Calculated properties

formula	space group	system	functional	mean distance to the nearest neighbour [Å]	shortest distance from Si to its first shell of neighbours [Å]	longest distance from Si to its first shell of neighbours [Å]
ordered TiVSi1.5Ge0.5	Pm, no. 6	+2% strain along the [010] axis, no transverse cell relaxation	DFT-r2SCAN	2.480	2.380	2.802